Calculated properties

gas-phase reaction Li(C5Me5) → Li + C5Me5 / PBE0-D3(BJ) (remark: not checked against measurements) / BDE at 298 K: 292.1 kJ mol⁻¹ / entropy of reaction at 298 K and 1 bar: 156 J/(mol K)